Computed values

[DFT-HSE06] bixbyite Y₂O₃, F substitutional on O adjacent to a Ca substitutional on Y, charge -1, spin 1/2, on the Y site with 6 O at a mean 2.28 Å, about C1 symmetry, nucleus: Y with 5 O at 2.22 to 2.33 Å and 1 F at 2.42 Å, 4.0 Å from the atom with the most spin (remark: hardly checked against measurements for such a metal; the orbital term is left out, and may be large; the isotropic part lacks core polarization): ⁸⁹Y principal hyperfine coupling constant (smallest in magnitude) = -29.1 MHz, yttrium-89 principal hyperfine coupling of intermediate magnitude = -29.9 MHz, ⁸⁹Y principal hyperfine coupling constant (largest in magnitude) = -39.8 MHz
[LAK on r2SCAN geometries] amorphous phase of In-Ga-Zn-O with 3:1:1 cation stoichiometry, Zn atom (bonded to 4 O; 2.98 Å from the defect) at an O vacancy holding two H (charge 0; as two H on metals; the missing O was bonded to 3 In and 1 Zn; nearest metals In at 2.1 Å, In at 2.1 Å, Zn at 2.3 Å, In at 2.5 Å and Zn at 2.9 Å) (remark: such values missed their lab check; a learned potential made the glass): electric quadrupole interaction constant C_Q(⁶⁷Zn) = 18.3 MHz
[r2SCAN-D4//ωB97X-D3(BJ)] gas-phase proton-transfer reaction MoH(O)₂Br + H₂ → MoH₂(O)₂ + HBr (remark: the same calculation in ωB97M-V missed its lab check on transition metals' reaction enthalpies): ΔHr(T = 298 K) = 153.9 kJ mol⁻¹
[r2SCAN on r2SCAN+rVV10 geometries] 2H-MoTe2 (P63/mmc) with As on 1.56% of the Te sites (4.1×10²⁰ cm⁻³), bulk layered crystal, periodic array of neutral dopants, at the undoped r2SCAN+rVV10 lattice, no spin-orbit coupling (remark: the same calculation in HSE06 missed its lab check; the sampled k-points may miss some valleys): optical effective mass of the undoped host with the same number of holes in a jellium background = 1.33 m_e, unscreened plasma energy of the undoped host at the same hole concentration with a jellium background = 0.647 eV